{"formula": "MgSnGe2O6", "sg": "R3", "xc": "HSE06", "theoretical smallest direct gap [eV]": 4.045, "hole conductivity effective mass (directional harmonic mean) [m_e]": 0.852}
{"formula": "L12 PuAl3", "case": "neutral missing plutonium atom (VPu), 32-atom cell", "xc": "HSE06", "remark": "not the ground state", "D(E) averaged from about 0.4 eV below to about 0.4 eV above EF [states/eV per atom]": 0.397, "spin polarisation of the electronic states near the Fermi level [%]": 14.94, "total spin magnetic moment of the cell [Bohr magnetons]": 35.99, "largest atomic spin magnetic moment [Bohr magnetons]": 4.810}
{"formula": "cubic double perovskite Ba2YNbO6", "case": "(110) surface plane, 8.9 Å film", "xc": "HSE06@PBE", "ionization potential [eV]": 6.46}
{"formula": "LaAg4Sn", "sg": "F-43m", "case": "neutral La vacancy, 24-atom cell", "xc": "r2SCAN", "average displacement of first-nearest-neighbor atoms away from the defect site [angstrom]": -0.085, "maximum host-atom displacement [angstrom]": 0.176}
{"formula": "double perovskite Ba2LiOsO6", "case": "neutral missing barium atom (VBa), 40-atom cell, from the pure elements", "xc": "PBEsol", "remark": "doubtful: two programs disagree under PBEsol", "energy of formation [eV]": 6.38}
{"formula": "FeNiCu2", "sg": "No. 99", "case": "(110) surface plane, 3.5 Å film", "xc": "PBEsol", "total magnetic moment per atom [μ_B/atom]": 0.91}
{"formula": "VS", "sg": "No. 187", "xc": "PBEsol+SOC", "D(E) averaged from about 0.2 eV below to about 0.2 eV above EF [states/eV per atom]": 0.719}
{"formula": "CdTe", "sg": "No. 61", "case": "(010) surface plane, 4.6 Å film", "xc": "HSE06", "theoretical E_gap [eV]": 2.99, "experiment": "bulk CdTe (phase not stated): band gap = 1.44 eV (298 K, one of two polymorphs)"}
{"formula": "BaZn2AlGe", "sg": "No. 107", "case": "(100) surface plane, 11.1 Å film", "xc": "MACE-MPA-0 (machine-learned potential)", "surface energy [J m⁻²]": 0.68}
{"formula": "La4AuBr5", "sg": "No. 12", "xc": "PBEsol", "incompressibility [GPa]": 20}
{"formula": "CoWP2", "sg": "No. 194", "case": "(11-20) surface plane, 6.5 Å film", "xc": "r2SCAN", "average nearest-neighbor distance [angstrom]": 2.221, "extent of the slab's atomic coordinates along the surface normal [angstrom]": 5.515, "shortest interatomic distance [angstrom]": 2.112}
{"formula": "Sn3TeSe8", "sg": "No. 166", "case": "two-dimensional structure, 1 layer", "xc": "TM", "ionization potential [eV]": 5.59}
{"formula": "LaPtPdAl2", "sg": "No. 129", "case": "neutral missing aluminum atom (VAl) (5-fold site), 30-atom cell, from the pure elements", "xc": "r2SCAN", "energy of formation [eV]": 1.86}
{"formula": "NbIr2Rh", "sg": "No. 123", "xc": "HISS", "D(E) averaged from about 0.4 eV below to about 0.4 eV above EF [states/eV per atom]": 0.261}
{"formula": "SiGeSb2Se6", "sg": "No. 146", "xc": "r²SCAN+D3(BJ)", "incompressibility [GPa]": 29}
{"formula": "NaAgF2", "sg": "No. 166", "case": "(010) surface plane, 9.8 Å film", "xc": "PBEsol", "electron affinity χ [eV]": 3.50}
{"formula": "In2Ga2PAs3", "sg": "No. 6", "case": "arsenic-site nitrogen (NAs) (site 6 of 6), 1 in 12", "xc": "B1WC", "theoretical ε(lowest unoccupied) − ε(highest occupied) [eV]": 0.168}
{"formula": "Ca2CuF8", "sg": "No. 12", "xc": "GAM", "total magnetic moment per atom [μ_B/atom]": 0.09}
{"formula": "Zr3TiCo2Ni2Ge4", "sg": "Pm", "xc": "r2SCAN", "avg. distance from Zr to its 16 NNs [angstrom]": 3.028, "avg. distance from Ti to its 16 NNs [angstrom]": 2.989}
{"formula": "Ga4Se4TeS", "sg": "Pmm2", "xc": "PBEsol", "E_f [eV atom⁻¹]": -0.52}
{"formula": "TaWMo2", "sg": "No. 44", "case": "(010) surface plane, 9.0 Å film", "xc": "HSE06", "remark": "doubtful: it includes the strain energy of another functional's geometry", "surface energy [J m⁻²]": 3.32}
{"formula": "SiO2", "sg": "No. 58", "case": "oxygen-site nitrogen (NO) (site 1 of 3), 3.12% N", "xc": "LDA", "total spin magnetic moment of the cell [Bohr magnetons]": 1, "largest atomic spin magnetic moment [Bohr magnetons]": 0.281}
{"formula": "Zn6SeTe5", "sg": "Pm", "case": "neutral Zn-on-Te antisite (site 2 of 5), 24-atom cell, from the pure elements", "xc": "HSE06", "remark": "doubtful: it includes the strain energy of another functional's geometry", "energy of formation [eV]": 3.83}
{"formula": "γ′-Ni3Al", "sg": "No. 221", "case": "aluminum-site arsenic (AsAl), 1 in 8", "xc": "r2SCAN", "energy of substitution [eV]": 1.06}